## RuGe2 (I4/mcm)
GGA-PBEsol results
K0: 172 GPa

## Hg7S3Te4 (R3m)
Stillinger-Weber (force field) results
arithmetic mean of the Voigt and Reuss shear moduli: 15.98 GPa
isotropic Young's modulus in the Voigt–Reuss–Hill (VRH) scheme: 43.30 GPa
c11: 70.45 GPa
c12: 38.81 GPa
c13: 37.33 GPa
c33: 79.60 GPa

## Fe2Pt6CuAg (Cm)
EAM (force field) results
lowest optical-branch frequency at the BZ center (negative for an imaginary mode): 45.16 cm⁻¹

## Ag₈Ni (I4/mmm, #139)
r²SCAN results
electronic DOS in a window of about ±0.2 eV centered on the Fermi energy: 0.316 states/eV per atom

## Hg2Zn3Se4Te (R3m), at 4 GPa
SOGGA results
volume per atom: 24.2 Å³/atom

## Mo3Ni2AgAl15 (Cm)
HSE results
remark: doubtful: the cell isn't fully relaxed
electronic DOS in a window of about ±0.4 eV centered on the Fermi energy: 0.373 states/eV per atom

## Ti₃C₂As (P6₃/mmc, #194)
GGA-PBEsol results
volume per atom: 11.9 Å³/atom

## In₃GaAl₂N₆ (P1, #1)
r²SCAN results
energy relative to the Pm ordering with 50% unlike pairs: -0.530 meV per atom

## Fe₇Co₂Al₃ (C2/m, #12)
LDA results
magnetic moment per atom: 1.24 μB per atom

## Ti₆TeS (Pm, #6)
PET-OMat-S (machine-learned potential) results
E_f: -0.55 eV per atom

## RbY₂TlSe₄ (P6̄m2, #187)
HSE12s results
electron effective mass: 0.68 m_e

## BaSrLi₂Sb₂ (P3̄m1, #164)
GGA-PBEsol results
E_f: -0.97 eV per atom

## ScTiTaO₆ (P3̄1c, #163)
r²SCAN results
harmonic average of the effective mass of holes over crystal directions: 1.195 m_e

## Ca₆SO₂I₆ (P3̄1m, #162)
MGGAC results
electron effective mass: 0.79 m_e

## K₂MgCoH₆ (P3̄m1, #164), at 7.5 GPa
r²SCAN results
relative volume variation: -19.80 %

## Sn2VSSe5 (P3m1)
r2SCAN+D3(BJ) results
mass density: 5.525 g/cm³
average nearest-neighbour interatomic distance: 2.615 Å
lattice constant a: 3.719 Å
unit-cell parameter c: 17.95 Å
average nearest-neighbor distance at the 6-coordinate Sn site: 2.684 Å